HSE06 ΔSCF on r2SCAN geometries run on wurtzite ZnO [P63mc], Zr on Zn's site, charge +2, atom: O with 1 Zr at 1.99 Å and 3 Zn at 2.08 Å, 2.0 Å from the defect (remark: such values missed their lab check) finished: change in oxygen 1s binding energy from its perfect-crystal value = 1.62 eV
PBEsol ΔSCF on HSE06 geometries run on Al₂O₃/Al₀.₂₅Ga₀.₇₅N(0001), O atom (bonded to 3 Al at 1.85 to 1.90 Å; 2.4 Å from the defect's centre; 1.3 Å into the amorphous Al2O3 from the interface at the N face (000-1) of Al0.25Ga0.75N) at an O vacancy (charge +1; spin moment 1 μB; 3.2 Å into the amorphous Al2O3 from the interface at the N face (000-1) of Al0.25Ga0.75N) in a stack (remark: atoms' shifts narrowly missed their lab check; one small model of the interface; the glass has partly ordered; the mean of any spin-split line) finished: E_B − ⟨E_B⟩ for O 1s (average taken inside the amorphous Al₂O₃ without the defect) = 0.77 eV
r2SCAN ΔSCF on HSE06 geometries run on Al₂O₃/SiO₂ on a (001)-oriented silicon substrate, O atom (bonded to 3 Al at 1.76 to 1.98 Å; 4.8 Å into the amorphous Al2O3 from the SiO2/Al2O3 interface nearest the channel's lower face) in a stack (remark: atoms' shifts narrowly missed their lab check; one small model of the interface; a final state kept from drawing electrons into an empty level; includes this model's interface dipole) finished: O 1s photoelectron peak shift in binding energy, zeroed at the mean line within the amorphous SiO₂ film on the channel's upper side = -0.07 eV
LAK ΔSCF on r2SCAN geometries run on amorphous InGaZnO_x (In/Ga/Zn molar ratio 1/1/2), O atom (neighbours Zn at 1.96 Å (which has 4 O), Zn at 2.07 Å (4 O), In at 2.08 Å (5 O), In at 2.15 Å (5 O); 2.89 Å from the defect) at interstitial H (charge -1; as H on metal; nearest metals Ga at 1.6 Å, Zn at 2.1 Å, Zn at 3.0 Å, In at 3.2 Å and Zn at 3.3 Å) (remark: not checked against measurements; a learned potential made the glass; usually not the lowest form at this charge; includes a lasting rearrangement of the glass; without the cell's charged background, about 0.2 eV higher per unit of positive charge) finished: core-electron binding energy shift ΔCEBE of O 1s from the O mean in the defect-free film = 0.05 eV
HSE06 ΔSCF run on SiO₂ on strained Si₀.₇₅Ge₀.₂₅(001) lattice-matched in plane to Si, O atom (bonded to 2 Si at 1.65 Å with an angle of 150°; 3.8 Å from the defect's centre; 0.2 Å into the Si0.75Ge0.25 from the interface) at interstitial H (charge +1; 3.8 Å into the Si0.75Ge0.25 from the interface) in a stack (remark: atoms' shifts narrowly missed their lab check; one small model of the interface; the alloy is an ordered stand-in; includes this model's interface dipole) finished: E_B − ⟨E_B⟩ for O 1s (average taken inside the amorphous SiO₂ without the defect) = -0.78 eV
r2SCAN ΔSCF on r2SCAN+rVV10 geometries run on hydroxylated monoclinic HfO2(-111), with 2.3 terminal OH and 2.3 bridging OH per nm², O atom (bonded to H and O; donating an H bond to O) of intact adsorbed H2O2, coverage 0.76 per nm² (remark: not checked against measurements; less sure, as electrons probably drifted into a level that the hole pulls down) finished: BE(O 1s) − BE(O 1s of O bonded to H and O in gaseous H₂O₂) = -2.42 eV, final-state (screening) part of the O 1s shift (relative to O bonded to H and O in gaseous H2O2) = -2.28 eV
r2SCAN ΔSCF run on InGaZnO4 [P2/m], Hf on In's site next to a vacancy of Zn, Ga and Zn ordered in rows, charge -1, on the In site with 6 O at 2.17 to 2.23 Å, atom: O with 2 Ga at 1.83 Å and 1 Zn at 2.13 Å, 2.1 Å from the defect (remark: such values missed their lab check) finished: O 1s binding energy shift with respect to the corresponding site in the pristine bulk = -1.16 eV, O 1s core-level shift with respect to the site-averaged pristine bulk value = -0.90 eV, O 1s initial-state CLS vs. the equivalent site in defect-free bulk = -1.23 eV, ΔE_B(O 1s) due to final-state effects (vs. the same site in the pristine host) = 0.07 eV
HSE06 ΔSCF on r2SCAN geometries run on amorphous InGaZnO_x (In/Ga/Zn molar ratio 1/3/2), O atom (neighbours Ga at 1.89 Å (which has 3 O), Zn at 2.02 Å (4 O), Zn at 2.04 Å (4 O), In at 2.26 Å (6 O); 2.75 Å from the defect) at interstitial H (charge -1; as H on metal; nearest metals Ga at 1.6 Å, Ga at 2.5 Å, Zn at 2.8 Å, Zn at 2.9 Å and Zn at 3.4 Å) (remark: not checked against measurements; a learned potential made the glass; usually not the lowest form at this charge; includes a lasting rearrangement of the glass; without the cell's charged background, about 0.2 eV higher per unit of positive charge) finished: core-electron binding energy shift ΔCEBE of O 1s from the O mean in the defect-free film = -0.04 eV
r2SCAN ΔSCF on HSE06 geometries run on m-HfO₂(001) on a-SiO₂, O atom (bonded to 2 Si at 1.64 to 1.65 Å and 1 Hf at 2.48 Å; 1.7 Å from the defect's centre; 0.7 Å into the amorphous SiO2 from the interface) at an O vacancy (charge +2; 0.2 Å into the monoclinic HfO2 from the interface) in a stack (remark: atoms' shifts narrowly missed their lab check; one small model of the interface; includes a wider rearrangement of the stack; atoms move off their sites; the defect has rebonded away from its first site; not converged with the cell's size; includes this model's interface dipole) finished: O 1s core-level shift relative to the mean binding energy inside the defect-free monoclinic HfO₂ = 2.32 eV
r2SCAN ΔSCF run on alpha-Al2O3 [R-3c], interstitial Pt, charge 0, atom: O with 2 Al at 1.74 to 1.84 Å and 1 Pt at 1.91 Å, 1.9 Å from the defect (remark: such values missed their lab check) finished: change in oxygen 1s binding energy from its perfect-crystal value = -0.79 eV, initial-state contribution to the O 1s core-level shift relative to the perfect crystal = -0.29 eV, final-state term of the O 1s CLS (referenced to the defect-free bulk) = -0.50 eV
LAK ΔSCF on r2SCAN geometries run on amorphous indium-gallium oxide (2:1 In:Ga), O atom (neighbours Ga at 1.81 Å (which has 4 O), In at 2.13 Å (5 O), In at 2.15 Å (7 O); 2.25 Å from the defect) at an O vacancy (charge +2; the missing O was bonded to 2 In and 2 Ga; nearest metals Ga at 2.2 Å, In at 2.6 Å, In at 2.7 Å, Ga at 2.7 Å and Ga at 3.4 Å) (remark: not checked against measurements; a learned potential made the glass; without the cell's charged background, about 0.2 eV higher per unit of positive charge) finished: core-electron binding energy shift ΔCEBE of O 1s from the O mean in the defect-free film = 0.14 eV
PBEsol ΔSCF on r2SCAN+rVV10 geometries run on bare W(110) surface, O atom (in CO; bonded to C, and to W of the surface) of the adsorbed product of the step Ru(dmbd)(CO)3 → Ru(dmbd)(CO)2* + CO* (dmbd = 2,3-dimethylbutadiene), surface coverage 0.88 nm⁻² (remark: not checked against measurements; the product may have lower forms) finished: O 1s binding energy plus the adsorbate-free surface's work function, minus the 1s binding energy of O bonded to C in gas-phase Ru(dmbd)(CO)₃ = -3.02 eV
r2SCAN ΔSCF run on amorphous InGaZnO_x (In/Ga/Zn molar ratio 2/3/1), O atom (neighbours Ga at 1.96 Å (which has 5 O), In at 2.05 Å (5 O), In at 2.09 Å (6 O)), quenched structure 2, no defects (remark: not checked against measurements; a learned potential made the glass) finished: core-electron binding energy shift ΔCEBE of O 1s from the O mean in the defect-free film = -0.72 eV
LAK ΔSCF on r2SCAN geometries run on amorphous In-Ga oxide (In:Ga = 1:5), O atom (neighbours Ga at 1.84 Å (which has 5 O), Ga at 1.88 Å (5 O), Ga at 1.95 Å (4 O); 2.47 Å from the defect) at an O vacancy holding one H (charge -1; as H on metal; the missing O was bonded to 3 Ga; nearest metals Ga at 2.1 Å, Ga at 2.2 Å, Ga at 2.3 Å, Ga at 3.1 Å and Ga at 3.7 Å) (remark: not checked against measurements; a learned potential made the glass; metals trap two of the electrons, and in HSE06 such forms are almost never as stable as charge +1; includes a lasting rearrangement of the glass; without the cell's charged background, about 0.2 eV higher per unit of positive charge) finished: core-electron binding energy shift ΔCEBE of O 1s from the O mean in the defect-free film = -0.05 eV
r2SCAN ΔSCF on r2SCAN+rVV10 geometries run on bare NiSi(010), in the setting Pnma, whose b is the shortest axis, O atom (bonded to C, and to Si of the surface) of intact adsorbed CF3COOH, coverage 0.89 per nm² (remark: not checked against measurements; the thin slab distorts; the surface is metastable, as it has a lower form; at best metastable, as a reacted form is lower) finished: ΔBE(O 1s) vs. O bonded to C in CF₃COOH(g) (adsorbate-free surface work function Φ added) = -2.84 eV, initial-state contribution to the oxygen 1s chemical shift from oxygen bonded to carbon in CF₃COOH vapour, corrected by adding the adsorbate-free substrate's work function = 0.32 eV, O 1s final-state shift (screening part only) vs. C-bonded O in CF₃COOH(g), after adding the adsorbate-free surface work function = -3.16 eV
r2SCAN ΔSCF run on beta-gallium(III) oxide [C2/m], O vacancy next to Mg at the Ga position, charge -1, on the O site with 3 Ga at 1.84 to 1.94 Å and the Ga site with 6 O at 1.94 to 2.07 Å, atom: O with 2 Ga at 1.81 to 1.91 Å and 1 Mg at 1.97 Å, 2.0 Å from the defect (remark: such values missed their lab check) finished: O 1s binding energy shift with respect to the corresponding site in the pristine bulk = -0.77 eV, O 1s core-level shift with respect to the site-averaged pristine bulk value = -1.00 eV, O 1s initial-state CLS vs. the equivalent site in defect-free bulk = -0.87 eV, ΔE_B(O 1s) due to final-state effects (vs. the same site in the pristine host) = 0.10 eV
PBEsol ΔSCF on r2SCAN+rVV10 geometries run on dried non-crystalline SiO₂ with strained, surface-exposed Si and free OH at an areal density of 1.4 nm⁻², O atom (in Cl4MoO; bonded to Mo, and to Si of the surface) of reacted MoOCl4 (inserted into a surface Si-O bond), surface coverage 0.69 nm⁻² (remark: not checked against measurements; one small patch, and a learned potential made the glass; the surface is metastable, as it has a lower form; other products may be lower) finished: E_B(O 1s) − E_B(O 1s, O bonded to Mo in MoOCl₄ gas) = -1.54 eV
r2SCAN ΔSCF on HSE06 geometries run on SiO₂/GaN(11̄00), O atom (bonded to 2 Si at 1.59 to 1.60 Å with an angle of 148°; 5.6 Å into the amorphous SiO2 from the interface) in a stack (remark: atoms' shifts narrowly missed their lab check; one small model of the interface) finished: ΔBE(O 1s) vs. the amorphous SiO₂ interior mean = 0.06 eV
HSE06 ΔSCF on r2SCAN geometries run on a-In₂O₃, O atom (of a hydroxyl; neighbours In at 2.12 Å (which has 6 O), In at 2.31 Å (6 O); H at 0.988 Å; 0.99 Å from the defect) at interstitial H (charge -1; as a hydroxyl; nearest metals In at 2.6 Å, In at 2.6 Å, In at 2.8 Å, In at 2.9 Å and In at 3.0 Å) (remark: a learned potential made the glass; it may ionize in a larger cell; metals trap two of the electrons, and in HSE06 such forms are almost never as stable as charge +1; includes a lasting rearrangement of the glass; without the cell's charged background, about 0.2 eV higher per unit of positive charge) finished: core-electron binding energy shift ΔCEBE of O 1s from the O mean in the defect-free film = 0.93 eV
LAK ΔSCF on r2SCAN geometries run on amorphous In-Ga oxide (In:Ga = 1:1), hydroxyl's O at interstitial H (charge +1) (remark: a learned potential made the glass; without the cell's charged background, about 0.2 eV higher per unit of positive charge; some sites include a lasting rearrangement of the glass) finished: mean O 1s core-level binding-energy shift over 16 sites (relative to the O mean in the defect-free film) = 1.44 eV, O 1s binding energy minus its mean over O atoms in the defect-free film, lowest of 16 sites = 0.66 eV, maximum ΔE_B(O 1s) over 16 sites, referenced to the mean for O in the defect-free film = 2.25 eV, site-averaged O 1s CLS in 2-fold indium coordination (3 sites, site BE minus mean O BE in the defect-free film) = 1.17 eV, mean O 1s binding-energy shift of the 5 sites coordinated by 2 In and 1 Ga, referenced to the mean for O in the defect-free film = 1.68 eV, site-averaged O 1s CLS in 3-fold indium coordination (3 sites, site BE minus mean O BE in the defect-free film) = 1.57 eV
LAK ΔSCF on r2SCAN geometries run on amorphous indium-zinc oxide (1:1 In:Zn), O atom (of a hydroxyl; neighbours Zn at 2.08 Å (which has 4 O), Zn at 2.08 Å (4 O), Zn at 2.23 Å (4 O); H at 0.971 Å; 0.97 Å from the defect) at interstitial H (charge +1; as a hydroxyl; nearest metals Zn at 2.5 Å, Zn at 2.6 Å, Zn at 2.6 Å, Zn at 2.7 Å and Zn at 2.7 Å) (remark: a learned potential made the glass; the structure isn't a minimum in HSE06; includes a lasting rearrangement of the glass; without the cell's charged background, about 0.2 eV higher per unit of positive charge) finished: core-electron binding energy shift ΔCEBE of O 1s from the O mean in the defect-free film = 2.15 eV
PBEsol ΔSCF on r2SCAN+rVV10 geometries run on bare Pt(111) surface, O atom (in O3Ru; bonded to Ru, and to Pt of the surface; one of 2 alike) of the adsorbed product of the step RuO4 → RuO3* + O*, surface coverage 0.94 nm⁻² (remark: not checked against measurements; the program warned about the relaxation's electronic state; the product may have lower forms) finished: ΔBE(O 1s) vs. O bonded to Ru in RuO₄(g) (adsorbate-free surface work function Φ added) = -3.49 eV
PBEsol ΔSCF on HSE06 geometries run on SiO₂-on-silicon system with (001) substrate orientation, O atom (bonded to 2 Si at 1.60 to 1.62 Å with an angle of 143°; 3.8 Å from the defect's centre; 0.1 Å into the Si from the interface) at N on Si's site with added H (charge 0; 3.5 Å into the Si from the interface) in a stack (remark: atoms' shifts narrowly missed their lab check; one small model of the interface; includes this model's interface dipole) finished: E_B − ⟨E_B⟩ for O 1s (average taken inside the amorphous SiO₂ without the defect) = -1.03 eV, initial-state component of the O 1s binding-energy shift, referenced to the average peak position inside the pristine a-SiO₂ = -0.18 eV, core-hole relaxation contribution to the O 1s chemical shift vs. the defect-free a-SiO₂ interior average = -0.85 eV
RPBE ΔSCF on r2SCAN+rVV10 geometries run on bare Mo(110) surface, O atom (bonded to C, and to 2 Mo of the surface) of intact adsorbed hexafluoroacetylacetone (enol), surface coverage 0.89 nm⁻² (remark: not checked against measurements) finished: core-level O 1s binding-energy shift (relative to O bonded to C in gaseous Hhfac, after adding the adsorbate-free surface's work function) = -2.86 eV